Zn4Hf3SnO12 in P-1 / MACE-MPA-0 (machine-learned potential) (remark: doubtful: the cell and its end members may not have kept one structure) / alloy formation enthalpy from the Pnma parent compounds ZnHfO₃ and ZnSnO₃: 1.303 meV atom⁻¹